Computed values

[r2SCAN+rVV10] Si(100)-(2×1), with one OH and one H on each dimer, and every OH on the same side of the row, reaction O-H* + Sn(NMe2)4 → O-Sn(NMe2)3* + HNMe2 (first ligand exchange), 1.18 nm² cell (remark: this method missed its lab check on barriers; a lower path may exist): ΔE‡ (from the adsorbed state) = 0.08 eV, relative energy of the transition state (zero = separated reactants) = -1.17 eV, Eb,rev referenced to the adsorbed products = 0.73 eV, energetic span δE, max(Ej − Ei) with state j after state i, desorption included = 0.59 eV
[RPBE//r2SCAN+rVV10] Si₀.₅Ge₀.₅(100) fully covered by OH–Si–Ge–H dimers, with the adsorbates on alternating sides of the row, etch step (*Ge)2(*GeH)Si(OH) + H2O(g) + H2O(g) → (*Ge)(*GeH)Si(OH)2 + *GeH + H2O(g) (H2O breaking the Si-Ge back bond, with a second H2O as the proton's relay), Si site with initial bond lengths Si-O 1.66 Å and Si-Ge 2.39, 2.39, 2.46 Å, breaking the 2.39 Å bond, 1.22 nm² cell (remark: r2SCAN+rVV10 missed its lab check on barriers; one random arrangement of the alloy): barrier height ΔE‡ above the adsorbed pre-reaction complex = 1.84 eV, transition state energy ETS referenced to the free reactants = 1.27 eV, reverse activation barrier with respect to the adsorbed final state = 1.11 eV
[HSE06-D3(BJ)//r2SCAN+rVV10] H-terminated 4H-SiC(0001) (one H per surface Si atom), etch step (*C)3Si• + CHF3(g) → (*C)3SiF + CHF2(g) (the dangling bond taking F from CHF3), A_cell = 0.98 nm² (remark: this method missed its lab check on barriers; on the hexagonally stacked one of this polytype's two terraces; semilocal DFT tends to lower or remove radicals' barriers): barrier height ΔE‡ above the adsorbed pre-reaction complex = 1.19 eV, transition state energy ETS referenced to the free reactants = 1.05 eV, reverse activation barrier with respect to the adsorbed final state = 2.29 eV, maximum energy increase from any state to any later state along the reaction path, counting desorption = 1.19 eV
[RPBE//r2SCAN+rVV10] amorphous Si3N4 with 4.3 NH2 and 4.3 NH per nm², reaction N-H* + InMe3 → N-InMe2* + CH4 (first ligand exchange), A_cell = 1.16 nm² (remark: r2SCAN+rVV10 missed its lab check on barriers; its edge-sharing tetrahedra may be unusually reactive; one patch of a glass that a learned potential made): intrinsic activation energy (adsorbed state to transition state) = 1.01 eV, transition state energy ETS referenced to the non-interacting reactants = 1.05 eV, reverse activation barrier Ea,r with respect to the adsorbed products = 1.70 eV, overall barrier height including desorption, max(Ej − Ei) over all states i and later states j = 1.05 eV
[HSE06-D3(BJ)//r2SCAN+rVV10] 5-coordinate surface site on α-AlF₃(011̄2), ligand transfer F* + HI → I* + HF, which hands I to a top Al atom (originally bonded to 5 F), 1.92 nm² slab cell (remark: r2SCAN+rVV10 missed its lab check on barriers; a lower path may exist; no saddle was found): barrier height measured from the adsorbed state = 1.18 eV
[r2SCAN+rVV10] amorphous InGaZnO4, reaction In-O + H2 → In-H + H-O of one molecule with one In-O bond, at one 2.09 Å bond picked for a low transition state, with the attacked In bonded to 5 O, and the leaving O to 1 Zn and 2 In at angles of 93° and 132° to the bond (remark: barely checked against measurements; a learned potential made the glass; other bonds change too; probably about 0.2 eV too low, to judge by coupled cluster on molecules; the search is unsure in glasses with a metal; reducing the cations instead may be far more favourable): barrier height from the molecule's lowest-energy configuration adjacent to the bond = 0.20 eV
[RPBE//r2SCAN+rVV10] amorphous HfO₂ surface with 6.7 OH groups per square nanometer, reaction O-H* + Si2Cl6 → O-Si(SiCl3)Cl2* + HCl (first ligand exchange; SiCl3 = trichlorosilyl), A_cell = 1.19 nm² (remark: r2SCAN+rVV10 missed its lab check on barriers; a lower path may exist; one patch of a glass that a learned potential made; other bonds change too; the saddle covers only part of the step): intrinsic activation energy (adsorbed state to transition state) = 0.19 eV, transition state energy ETS referenced to the non-interacting reactants = 0.44 eV, reverse activation energy (largest rise from a minimum to a saddle point) = 0.07 eV, overall barrier height including desorption, max(Ej − Ei) over all states i and later states j = 0.44 eV
[rev-vdW-DF2//r2SCAN+rVV10] amorphous AlOF, ligand transfer F* + AlCl2(CH3) → Cl* + AlFCl(CH3), which hands Cl to a top Al atom (originally bonded to 4 F and 2 O), 1.39 nm² cell (remark: r2SCAN+rVV10 missed its lab check on barriers; a lower path may exist; one site of one small amorphous model; the barrier may be largely the molecule's release from another site; the starting site has a lower form): barrier height measured from the adsorbed state = 1.38 eV, apparent activation barrier relative to the separated reactants = -0.01 eV, reverse barrier height referenced to the adsorbed products = 1.04 eV
[r2SCAN+rVV10] H/Ge(110) at a coverage of one H on every top-layer Ge atom, etch step (*Ge)(*GeH)2Ge(NH2) + H2O(g) → (*Ge)(*GeH)Ge(NH2)(OH) + *GeH2 (H2O breaking the Ge-Ge chain bond), A_cell = 1.36 nm² (remark: this method missed its lab check on barriers): barrier height ΔE‡ above the adsorbed pre-reaction complex = 2.20 eV, transition state energy ETS referenced to the free reactants = 1.83 eV, reverse barrier = 0.89 eV
[rev-vdW-DF2//r2SCAN+rVV10] AlSb(110) surface without adsorbates, reaction PH2C(CH3)3(g) → PHC(CH3)3* + H* (dissociative adsorption; PHC(CH3)3 goes to the Al atom and H to the Sb atom) at two bonded surface atoms (bare Al and bare Sb), in-plane supercell area 1.61 nm² (remark: r2SCAN+rVV10 missed its lab check on barriers): ΔE‡ (from the adsorbed state) = 1.48 eV, relative energy of the transition state (zero = separated reactants) = 0.28 eV, reverse barrier = 0.60 eV
[r2SCAN+rVV10] amorphous GeSe network, reaction Ge-Ge + H2S → Ge-SH + H-Ge of one molecule with one Ge-Ge bond, at a representative 2.6 Å bond whose attacked Ge binds 3 Se and 1 Ge and whose leaving Ge binds 2 Se and 1 Ge at 94° and 103° to the bond (remark: barely checked against measurements; a learned potential made the glass; other bonds change too; probably about 0.2 eV too low, to judge by coupled cluster on molecules; includes the molecule's move from another atom, where it may react more easily; the attacked bond doesn't fully break): barrier height from the molecule's lowest-energy configuration adjacent to the bond = 1.07 eV
[ωB97M-V//r2SCAN+rVV10] GaAs (001) (beta2(2x4) reconstruction, otherwise clean), reaction AsH3(g) + CH3* → AsH2* + CH4(g) (exchange with a surface group; the molecule's H atom bonds to the surface group's C atom, and the rest of the molecule stays on the surface) at a surface Ga atom at the trench's edge, As-H at a neighbouring site, 2.55 nm² periodic surface cell (remark: not checked against measurements): ΔE‡ (from the adsorbed state) = 1.45 eV, relative energy of the transition state (zero = separated reactants) = 0.78 eV, energetic span δE, max(Ej − Ei) with state j after state i, desorption included = 1.45 eV